DFT results

At the PBEsol level, SrSi$_{2}$ (strontium disilicide) (P6$_{3}$mc, hexagonal) shows a bulk resistivity at room temperature of 26.8 μΩ-cm.

According to SevenNet-0 (machine-learned potential), Ti$_{3}$N (R-3c, rhombohedral) has a bulk modulus B$_{0}$ of 137 GPa.

At the PBEsol level, Mg$_{2}$CdZn$_{2}$Te$_{5}$ (R3m, rhombohedral) shows a bulk modulus B$_{0}$ of 42 GPa.

At the LDA level, SnCO2Cl (C2/m) shows a calculated direct gap E$_{g}$,dir of 2.317 eV.